Simulation summary

1. CdZn4Se4Te (R3m): hybrid DFT (HSE06) formation energy -0.76 eV/atom
2. Zn5Cu4 (I4/mmm): SG4 volume 12.6 Å³/atom
3. Sr2MgSb2 (Cmc21), -0.8% uniaxial strain along [001]: hybrid DFT (HSE06) lowest optical phonon at the zone centre (negative if imaginary) 60.37 cm⁻¹
4. YScAl2N4 (P2/m): WC hole mass (harmonic mean over directions) 0.452 m_e
5. SnSiO4 (P2/c): DFT (r2SCAN) computed smallest direct gap 3.515 eV
6. ScPd2Zn3 (P4mm): mBEEF (remark: doubtful: it includes the strain energy of another functional's geometry) formation energy -0.55 eV/atom
7. InGa2P2Sb (Imm2): DD-PBE0 computed smallest direct gap 0.508 eV
8. VZnBr4 (C2/m): r2SCAN0 (remark: not the ground state) largest spin moment on one atom 2.721 μB
9. ScAgSe2 (P3m1): rSCAN computed band gap 1.45 eV
10. CoCrF6 (R-3): DFT (PBEsol) (remark: not the ground state) formation energy -2.17 eV/atom
11. Y3C2 (R-3m): r2SCAN+D3(BJ) lattice constant a 3.616 Å, lattice constant c 27.96 Å, density 4.574 g/cm³, mean distance to the nearest neighbour 2.427 Å
12. La2MnO4 (I4/mmm): DFT (r2SCAN) volume 14.5 Å³/atom
13. HfMoV4 (F-43m): DFT (PBEsol) lowest optical phonon at the zone centre (negative if imaginary) 165.4 cm⁻¹
14. Sr6Ir3Zn2Cd (Cm): SCAN+rVV10 (remark: doubtful: it includes the strain energy of another functional's geometry) formation energy -0.28 eV/atom
15. W2SO5 (P4mm): hybrid DFT (HSE06) (remark: doubtful: two programs disagree under PBEsol) lattice constant c 5.747 Å, shortest distance from W to its first shell of neighbours 1.683 Å
16. Cd5ZnS2Te4 (P3m1): Stillinger-Weber (force field) elastic constant C44 22.93 GPa, Poisson's ratio (Hill average) 0.288, longitudinal speed of sound in a polycrystal 3.824 km/s, transverse speed of sound in a polycrystal 2.086 km/s, elastic Debye temperature 223.5 K
17. Li4Cl3Br (Pm-3m), +1.2% biaxial strain in the (001) plane: DFT (r2SCAN) computed smallest direct gap 6.742 eV
18. RbMgN3O6 (R3): DFT (r2SCAN) formation energy -0.94 eV/atom
19. ZrPt8 (I4/mmm): GFN1-xTB (tight binding) volume 18.0 Å³/atom
20. B1 CaTe, +3% biaxial strain in the (110) plane: DFT (r2SCAN) energy relative to the unstrained cell 13.84 meV/atom, mean in-plane stress, positive in tension 2.215 GPa
21. Rb2NbSeBr3F2 (Fmm2): DFT (PBEsol) computed smallest direct gap 1.686 eV
22. Zr2Zn3Ga (Pmm2): DFT (r2SCAN) density of states within about 0.2 eV of the Fermi level 0.463 states/eV per atom
23. Nb5Fe (Cmmm), on the lattice of V5Fe: hybrid DFT (HSE06) (remark: without LO-TO splitting) highest zone-center phonon frequency 396 cm-1
24. HgCu2Bi (Pmmn): WC formation energy 0.19 eV/atom
25. Nb6Mo2WPt3 (Immm): SG4 (remark: doubtful: the cell and its end members may not have kept one structure) energy of mixing from Nb2MoPt and Nb2WPt in the Fm-3m structure -1.493 meV/atom
26. MnFe2Ni (R-3m): DFT (r2SCAN) net magnetic moment 2.48 μB/atom
27. Mo3Rh2Cu3 (Amm2): DFT (PBEsol) density of states within about 0.2 eV of the Fermi level 1.078 states/eV per atom, shear modulus (Hill average) 48.35 GPa, Young's modulus (Hill average) 135.6 GPa, Poisson's ratio (Hill average) 0.402, longitudinal speed of sound in a polycrystal 5.314 km/s, transverse speed of sound in a polycrystal 2.150 km/s
28. ScCuAl2 (P4/mmm): hybrid DFT (HSE06) elastic constant C13 60.98 GPa, elastic constant C33 146.0 GPa, elastic constant C44 82.96 GPa, Poisson's ratio (Hill average) 0.216, longitudinal speed of sound in a polycrystal 6.551 km/s, transverse speed of sound in a polycrystal 3.942 km/s
29. Nb5Cr (Cmmm), -3.6% biaxial strain in the (010) plane: DFT (r2SCAN) energy relative to the unstrained cell 16.57 meV/atom, mean in-plane stress, positive in tension -4.355 GPa
30. AgCu2SbS4 (I-42m): SevenNet-l3i5 (machine-learned potential) formation energy -0.19 eV/atom
31. VAg (P4/nmm), on the lattice of TiAg: vdW-DF net magnetic moment 0.50 μB/atom
32. Sc2S2Te (R3m): rVV10 volume 24.0 Å³/atom